Computed values

According to r2SCAN+rVV10, the reaction CBr4(g) → CBr3* + Br* (dissociative adsorption; CBr3 goes to the As atom and Br to the Al atom) at two bonded surface atoms (bare Al and bare As) on AlAs(110) clean surface (slab model with a 1.36 nm² lateral cell) has a C–As distance for the bond formed in the reaction, in the product of 2.02 Å and a Br–Al distance for the bond formed in the reaction, in the product of 2.28 Å.